First-principles data

ZrSSe (space group P3m1, No. 156) by rev-vdW-DF2 → atomic volume 24 Å^3/atom
Ag₃CuCl₂Br₂ (space group R-3m, No. 166), at p = 4 GPa by PET-OMAD-S (machine-learned potential) → atomic volume 19 Å^3/atom
TiWCN (space group R3m, No. 160), at p = 6 GPa by r2SCAN → atomic volume 10 Å^3/atom
TiVO₄ (space group Cmmm, No. 65), biaxial ε∥ = -1.2%, (100) plane by PBEsol → atomic volume 10 Å^3/atom